Computed values

| crystal | symmetry | case | method | density of states within about 0.4 eV of the Fermi level [states/eV per atom] |
|---|---|---|---|---|
| Ga4Al4N5As3 | Cm | neutral Al vacancy (next to 2 N), 32-atom cell | mBEEF | 0.155 |